Calculated properties

[DFT (r2SCAN)] tetragonal MgGe2S2Se in I4/mmm: electron effective mass = 0.16 m_e
[hybrid DFT (HSE06)] monoclinic Rb2LaBiTe2S2 in P2/m: electron effective mass = 0.24 m_e